Simulation summary

According to optB88-vdW//rev-vdW-DF2, the reaction Mo(CH2CHCH2)Cp(CO)2* → Mo(CH2CHCH2)Cp(CO)* + CO* on Mo(110) precovered with 1.1 (Cp) per nm² (1.75 nm² cell) (remark: the same calculation in rev-vdW-DF2 missed its lab check on clean surfaces' barriers) has a transition-state energy referenced to the vapor-phase reactant of -4.54 eV and a difference in gas-referenced transition-state energy between the covered and clean surfaces (covered − clean) of -0.03 eV.

At the RPBE//rev-vdW-DF2 level, the reaction SiH2F2* → SiH2F* + F* on Rh(111) (remark: it probably has a faster way to split; only an estimate, as no saddle converged; a reactant or product has no intact minimum) shows a transition-state energy referenced to the vapor-phase reactant of 0.27 eV.

At the rev-vdW-DF2 level, the reaction RuO3* → RuO2* + O* on Ru(0001) precovered with 5.9 N per nm² (1.02 nm² cell) (remark: this method missed its lab check on clean surfaces' barriers; any barrier to entering the layer is left out) shows a transition-state energy referenced to the vapor-phase reactant of -3.36 eV.

According to RPBE//rev-vdW-DF2, the reaction SiH3OC(CH3)(CHC(CH3)(O))* → SiH2OC(CH3)(CHC(CH3)(O))* + H* on Ir(211) (remark: it probably has a faster way to split; the saddle is mainly another motion than the bond's breaking) has a transition-state energy referenced to the vapor-phase reactant of -0.68 eV.

According to rev-vdW-DF2, the Si₃H₈* → SiH₃SiHSiH₃* + H* step on ruthenium/silicon-terminated CsCl-type RuSi(110) (remark: this method missed its lab check; the surface itself rearranges; it probably has a faster way to split) has a transition-state energy referenced to the vapor-phase reactant of -3.20 eV.

According to RPBE//rev-vdW-DF2, the reaction H2* → 2 H* on Si-terminated tetragonal MoSi2(112) precovered with 16.9 F per nm² (surface cell area 1.24 nm²) (remark: the barrier may be too high, as the path starts above the reactants' lowest state; the surface itself rearranges; the layer rearranges into a higher form than its reference, and a lower one may exist; may include a further rebuilding of the surface; the saddle is mainly another motion than the bond's breaking) has a transition-state energy referenced to the vapor-phase reactant of 1.48 eV.